## gaseous MoH4, name: molybdenum tetrahydride
binary-encounter-Bethe (BEB) theory on G0W0 levels//ωB97X-D3(BJ) results
remark: not checked against measurements
peak value of the total electron ionisation cross-section Q_ion: 7.74 Å²
electron energy at which the ionization cross section peaks: 64 eV